First-principles data

Task: estimate the LAK on r2SCAN geometries result for an In atom (bonded to 6 O at 2.06 to 2.34 Å) in a-In-Ga-O (cation ratio In:Ga = 3:1) (sample 4, generated by quenching, no defect introduced) (remark: such values missed their lab check, which had only other elements; a learned potential made the glass).
Answer: indium-115 quadrupolar coupling C_Q -138 MHz

Task: estimate the HSE06-D3(BJ)//r2SCAN+rVV10 result for the etch step HCl(g) → Cl (on 1 Sn) + H (on 1 O) (HCl splitting its H-Cl bond, starting over Sn and O) on bare rutile SnO2(110) (1.29 nm² cell) (remark: not checked against measurements; sensitive to the slab's thickness).
Answer: energy of reaction (infinitely separated reactants to product) -2.50 eV

Task: estimate the LAK + Landauer transport result for the [1-210] symmetric tilt grain boundary with boundary plane (10-16) in hcp Os (remark: the same calculation in r2SCAN missed its lab check).
Answer: area-normalized resistance 1.04 fΩ m², electron reflection coefficient R (mean) 60.1 % and Landauer conductance per unit area 0.5772 ×10¹⁵ S/m²

Q: What does BEEF-vdW on rescaled rev-vdW-DF2 geometries give for Ni/Si-terminated NiSi(111) with one Ni atom 0.3 Å below the surface replaced by C (lattice parameters b < a < c, C moves off the lattice site on relaxation) (remark: the same calculation in rev-vdW-DF2 missed its lab check on pure metals)?
A: The substitutional formation energy (C from CH4(g) − 2 H2(g), Ni to ferromagnetic solid Ni) is 3.25 eV and the seg. energy (ref. like site at depth 4.0 Å, negative favors this site) is -0.90 eV.

Q: What does HISS give for N on O's site in amorphous In-Ga-Zn oxide (In:Ga:Zn = 1:1:4) (at an O site originally bonded to Zn at 1.97 Å, Zn at 1.97 Å, In at 2.08 Å, In at 2.48 Å, Fermi level at the conduction band minimum, against ½N2 and ½O2) (remark: a learned potential made the glass; not checked against measurements, and a related check on crystals missed; one site in one model)?
A: The formation energy in charge state +1 is 5.84 eV and the formation energy in charge state -1 is 3.76 eV.

Q: What does hybrid DFT (HSE06) give for one F atom replacing one O atom in a-InGaZnO4 (on O site, pre-defect bond distances to Ga/In/In = 1.82/2.10/2.11 Å, E_C − E_F = 0, w.r.t. ½F2 and ½O2) (remark: a learned potential made the glass; not checked against measurements; one site in one model; includes a lasting rearrangement of the glass)?
A: The formation energy in charge state -1 is 0.55 eV.

Task: estimate the harmonic transition-state theory on r2SCAN+rVV10//rev-vdW-DF2 result for dissociation of adsorbed CH3O into adsorbed CH3 and an adsorbed O atom on Ni-terminated δ-Ni2Si(100) (axes b < a < c) (remark: the same calculation in rev-vdW-DF2 missed its lab check on barriers).
Answer: log10 of the forward rate constant in s⁻¹ at 200 °C -1.2, log10 of the forward rate constant in s⁻¹ at 300 °C 1.3, log10 of the forward rate constant in s⁻¹ at 400 °C 3.0 and 300 °C reverse rate constant per site at unit coverages, log10(k/s⁻¹) -3.1

Q: What does hybrid DFT (HSE06) give for the tin-platinum pair (SnSi–PtSi) in Si (spin magnetic moments of 0 and 1 μB in charge states +2 and +1, respectively) (remark: such values missed their lab check)?
A: The spectral width of the emission at T = 0 K (e⁻ capture, initial q = +2) is 0.10 eV.

Task: estimate the r2SCAN+rVV10 result for MoO2Cl2 adsorbed on a full inhibitor layer of 1,2,4-triazole (bound by triazole + OH* → C2H2N3* + H2O; 3.4 per nm²) on amorphous SiO2 with 4.1×10¹⁴ OH/cm² (cell footprint 1.45 nm²) (remark: not checked against measurements; one patch of a glass that a learned potential made; the slab has a lower form).
Answer: adsorption energy of the intact molecule, negative when bound -1.09 eV

Q: What does ωB97M-V//r2SCAN+rVV10 give for adsorbed HCl on β-Ga2O3(010) after fluorination to 2.9 terminal plus 8.7 bridging F per nm² (molecular adsorbate, areal density 0.73 nm⁻²) (remark: not checked against measurements; partly dissociated, with a bond stretched by over 18%; the surface is metastable, as it has a lower form)?
A: The adsorbate binding energy E_b (more negative = stronger binding) is -0.87 eV.

Q: What does rev-vdW-DF2 give for adsorbed SiBr3N(CH3)2 on Si-terminated TaSi2(10-12) (remark: this method missed its lab check)?
A: The adsorption energy ΔE_ads (exothermic negative) is -0.80 eV and the formation energy relative to CH4(g), NH3(g), SiH4(g), HBr(g) and H2(g) is -1.75 eV.

Q: What does DFT (r2SCAN) give for an extra Ga atom in organosilicate glass (SiCOH) with two methyl groups to three Si (charge +1, mean over cells' lowest sites) (remark: this method missed its lab check; the glass is a bond-switching model)?
A: The d_min(Ga–X), X = any neighbouring atom is 2.38 Å.